Computed values

We ran r²SCAN+D3(BJ) on rhombohedral Se in R-3 (at 4.5 GPa) (remark: doubtful) and found that its effective mass of electrons is 0.32 mₑ.
In the lab, GeO2 (phase not stated) shows a formation enthalpy of -538 kJ/mol (298 K). When cristobalite-type GeO2 in P4_12_12, No. 92 is calculated with DFT-r2SCAN, the formation energy from the elements is -1.77 eV per atom.